{"compound": "cubic InAs(110)/orthorhombic Ta3N5(001)", "method": "r2SCAN+rVV10", "interfacial work of separation [J m⁻²]": 0.83, "shortest interfacial contact distance [Å]": 2.27, "interfacial dipole energy [eV]": 0.61}
{"compound": "CuZn(110) on top of TiN(001)", "method": "r2SCAN+rVV10", "interfacial work of separation [J m⁻²]": 1.64, "adhesion work (no more than twice the surface energy of the metal) [J m⁻²]": 1.64, "Young–Dupré contact angle [deg]": 89, "interface spacing [Å]": 2.57}
{"compound": "Cmcm Pd3S(001) on P63mc AlN(11-20)", "method": "r2SCAN+rVV10", "remark": "this method failed a lab check: work of separation", "interfacial work of separation [J m⁻²]": 1.69}
{"compound": "monoclinic Ca3V2O8(100)/monoclinic GeS2(001)", "method": "r2SCAN+rVV10", "interfacial work of separation [J m⁻²]": 0.41, "shortest interfacial contact distance [Å]": 1.88, "interfacial dipole energy [eV]": -0.82}
{"compound": "cubic LaSb(100)/cubic YZn(110)", "method": "r2SCAN+rVV10", "interfacial work of separation [J m⁻²]": 1.42, "shortest interfacial contact distance [Å]": 2.84, "V_CPD [eV]": 0.12}
{"compound": "tetragonal WSi2(101)/monoclinic Y2GeO5(20-1)", "method": "r2SCAN+rVV10", "remark": "this method failed a lab check: work of separation", "interfacial work of separation [J m⁻²]": 1.14}
{"compound": "I4/mmm In(110) on Pnma Ni2Ge(100)", "method": "r2SCAN+rVV10", "interfacial work of separation [J m⁻²]": 2.05, "shortest interfacial contact distance [Å]": 2.59, "V_CPD [eV]": -0.82}
{"compound": "Rh(001) on top of Bi2O3(010)", "method": "r2SCAN+rVV10", "remark": "this method failed a lab check: a work of adhesion's change between two substrates", "interfacial work of separation [J m⁻²]": 1.43, "adhesion work (no more than twice the surface energy of the metal) [J m⁻²]": 1.43, "Young–Dupré contact angle [deg]": 122}